DFT results

Task: estimate the r2SCAN on r2SCAN+rVV10 geometries result for a surface Ta atom (bonded to 10 Ta, and to W and Cl of the adsorbate; 0.1 Å below the adsorbate-free surface's top heavy atom) beside the adsorbed product of the step WCl4* → WCl3* + Cl* (earlier: WCl5 dissociates at its bond to Cl) on bare Ta(110) (coverage 0.81 per nm²) (remark: the product may have lower forms).
Answer: Bader charge of Ta (ground state) 0.20 e and Bader charge of Ta (with the core hole, counting its charge) -0.54 e